{"compound": "clean InP(110) surface", "system": "reaction InCH3(g) → InCH3* (adsorption of a growth species), 1.47 nm² surface cell", "method": "ωB97M-V//r2SCAN+rVV10", "remark": "not checked against measurements", "ΔE_ads (negative when energetically favorable) [eV]": -1.73}
{"compound": "one H2O molecule on free-standing monolayer h-BN with a triangular 16-atom hole (ten B and six N) whose 12 rim atoms are replaced by O", "system": "the defect, once relaxed, is different on its two sides, one of which is termed upper", "method": "RPBE-D3(0) on r2SCAN+rVV10 geometries", "remark": "r2SCAN+rVV10 missed its lab check on the few such cases measured", "physisorption energy on the upper side, negative if bound [eV]": -0.330, "energy at the minimum within the aperture relative to the separated gas and sheet [eV]": -0.32}